First-principles data

We ran PET-MAD-S 1.6 (machine-learned potential) on Ta<sub>3</sub>Ti<sub>2</sub>V<sub>2</sub>C<sub>7</sub> in R-3m, #166 (+1.5% biaxial (11-20) strain at constant perpendicular cell length) and found that its energy relative to the unstrained structure is 7.748 meV atom⁻¹ and its avg. in-plane stress (+ = tension) is 7.842 GPa.
When perovskite potassium tantalum oxide ((111) biaxial strain, ε = +0.8%) is calculated with MACE-MPA-0 (machine-learned potential), the energy relative to the unstrained structure is 1.682 meV atom⁻¹ and the avg. in-plane stress (+ = tension) is 2.559 GPa.
We ran PBEsol on Sn<sub>4</sub>S<sub>5</sub>Se<sub>3</sub> in Cm, #8 (uniaxial ε_[100] = +1.6%, ε<sub>⊥</sub> = 0) and found that its energy relative to the unstrained structure is 1.374 meV atom⁻¹ and its σ (uniaxial, tension positive) is 1.177 GPa.
When Te (tellurium) in Pm-3m, #221 (shear strain of +3% between the [110] and [001] directions) is calculated with PBEsol, the energy relative to the unstrained structure is 0.177 meV atom⁻¹ and the shearing stress is 0.120 GPa.
We ran SevenNet-l3i5 (machine-learned potential) on Ge3Sb2S3Te3 in Cm (-0.75% biaxial strain in the (100) plane) and found that its energy relative to the unstrained structure is 0.534 meV atom⁻¹ and its avg. in-plane stress (+ = tension) is -0.398 GPa.
When Si7C in C2/m (+2.25% biaxial strain in the (001) plane) is calculated with Tersoff (force field), the energy relative to the unstrained structure is 11.20 meV atom⁻¹ and the avg. in-plane stress (+ = tension) is 4.570 GPa.
When In2AlSb3 in I-4m2 (+0.5% biaxial strain in the (001) plane) is calculated with PET-OMat-S (machine-learned potential), the energy relative to the unstrained structure is 0.282 meV atom⁻¹ and the avg. in-plane stress (+ = tension) is 0.262 GPa.
We ran PBEsol on AgCu in P3m1, #156 ((11-20) biaxial strain, ε = -0.75%) (remark: doubtful) and found that its energy relative to the unstrained structure is 0.738 meV atom⁻¹.
We ran SevenNet-l3i5 (machine-learned potential) on SrCdZnAs<sub>2</sub> in P3m1, #156 (+3% biaxial (0001) strain at constant perpendicular cell length) and found that its energy relative to the unstrained structure is 14.78 meV atom⁻¹ and its avg. in-plane stress (+ = tension) is 2.941 GPa.
When SiO2 in P6222 (-1.2% biaxial strain in the (0001) plane) is calculated with PBEsol, the energy relative to the unstrained structure is 1.750 meV atom⁻¹ and the avg. in-plane stress (+ = tension) is -1.690 GPa.
When Sc<sub>2</sub>Ge<sub>2</sub>Te<sub>5</sub> in P-3m1, #164 (+2% biaxial (0001) strain at constant perpendicular cell length) is calculated with rev-vdW-DF2, the energy relative to the unstrained structure is 6.652 meV atom⁻¹ and the avg. in-plane stress (+ = tension) is 1.817 GPa.
We ran PET-OMat-S (machine-learned potential) on InScZnO<sub>4</sub> in R3m, #160 (+1.6% biaxial (11-20) strain at constant perpendicular cell length) and found that its energy relative to the unstrained structure is 6.106 meV atom⁻¹ and its avg. in-plane stress (+ = tension) is 4.542 GPa.
When a 2D slab of SnSSe (+3% in-plane biaxial strain) is calculated with LDA, the energy relative to the unstrained structure is 18.55 meV atom⁻¹ and the mean normal membrane stress (tension positive) is 2.297 N/m.
We ran PBEsol on Al<sub>3</sub>As<sub>2</sub>Sb in P3m1, #156 (uniaxial strain ε = -0.75% along [1-100]) and found that its energy relative to the unstrained structure is 0.425 meV atom⁻¹ and its σ (uniaxial, tension positive) is -0.698 GPa.
We ran GFN1-xTB (tight binding) on CuAgBr<sub>2</sub> in R3m, #160 (uniaxial ε_[0001] = -3%, ε<sub>⊥</sub> = 0) and found that its energy relative to the unstrained structure is 5.236 meV atom⁻¹ and its σ (uniaxial, tension positive) is -2.023 GPa.
When W<sub>3</sub>MoO<sub>12</sub> in I4mm, #107 ((001) biaxial strain, ε = +0.5%) is calculated with PET-OMAD-S (machine-learned potential), the energy relative to the unstrained structure is 0.927 meV atom⁻¹ and the avg. in-plane stress (+ = tension) is 2.131 GPa.
When ZrTi3O8 in C2/m (+2% biaxial strain in the (001) plane) is calculated with GFN1-xTB (tight binding), the energy relative to the unstrained structure is 5.828 meV atom⁻¹ and the avg. in-plane stress (+ = tension) is 4.814 GPa.
When CoNiTi<sub>2</sub>O<sub>6</sub> in R3, #146 (shear strain of +4.5% between the [1-100] and [11-20] directions) is calculated with rigid-ion Morse (force field), the energy relative to the unstrained structure is 6.556 meV atom⁻¹ and the shearing stress is 4.445 GPa.
When ceria (CeO2) in Fm-3m (+3% shear strain between [110] and [001]) is calculated with r2SCAN, the energy relative to the unstrained structure is 2.122 meV atom⁻¹ and the shearing stress is 1.677 GPa.
We ran PBE on cubic lanthanum(III) hydride (uniaxial strain ε = -0.5% along [110]) and found that its energy relative to the unstrained structure is 0.031 meV atom⁻¹ and its σ (uniaxial, tension positive) is -0.198 GPa.
We ran EAM (force field) on TaW<sub>2</sub> in Fmmm, #69 ((001) biaxial strain, ε = +1.5%) and found that its energy relative to the unstrained structure is 10.22 meV atom⁻¹ and its avg. in-plane stress (+ = tension) is 6.442 GPa.
When TiTaRu2 in P4/mmm (+1% uniaxial strain along [001]) is calculated with PET-OMat-S (machine-learned potential), the energy relative to the unstrained structure is 0.630 meV atom⁻¹ and the σ (uniaxial, tension positive) is 1.423 GPa.
When ilmenite lithium metaniobate (-2.25% biaxial (0001) strain at constant perpendicular cell length) is calculated with PBEsol, the energy relative to the unstrained structure is 12.78 meV atom⁻¹ and the avg. in-plane stress (+ = tension) is -8.004 GPa.
When Fe<sub>3</sub>Co<sub>2</sub> in I4/mmm, #139 ((001) biaxial strain, ε = +1.5%) is calculated with MEAM (force field), the energy relative to the unstrained structure is 3.021 meV atom⁻¹ and the avg. in-plane stress (+ = tension) is 2.804 GPa.